* CuGaMoO5 [P-1]: r²SCAN+rVV10 ρ 5.56 g/cm³, signed distance to the hull of all other phases (positive above) 39 meV/atom, cohesive energy per atom 5.23 eV atom⁻¹
* orthorhombic NiMnTi₂Ge₂ [Pmn2₁]: r²SCAN+rVV10 ρ 6.90 g/cm³, signed distance to the hull of all other phases (positive above) 58 meV/atom, cohesive energy per atom 5.01 eV atom⁻¹, density of states at the Fermi level 0.48 per eV per atom
* ZnMn$_2$Si$_3$ [Amm2, no. 38]: hybrid DFT (HSE06) theoretical minimum direct band gap 2.04 eV
* Mo$_2$MgB$_2$ [Cmmm, no. 65]: DFT (r2SCAN) ΔE$_f$ -0.3 eV atom⁻¹